DFT results

Compound  Space group  Functional  Remark  B/G  Longitudinal wave speed c_L [km/s]  Shear wave velocity [km/s]  Average sound velocity [km/s]  Debye temperature θ_D [K]  κ_ph,min [W/(m·K)]
Mg2VIr3  Cmmm  DFT (r2SCAN)  metallic, and in good metals electrons carry most of the heat  1.80  5.02  2.83  3.15  387  1.0
KNa2NiO2  I4/mmm  DFT (r2SCAN)  -  4.05  4.47  1.93  2.18  256  0.72
Ti3Ir2Au3  P-62m  DFT (r2SCAN)  metallic, and in good metals electrons carry most of the heat  2.55  4.46  2.26  2.54  298  0.78
Pd7InP2Te2  I4/mmm  DFT (r2SCAN)  metallic, and in good metals electrons carry most of the heat  2.83  4.50  2.21  2.48  279  0.71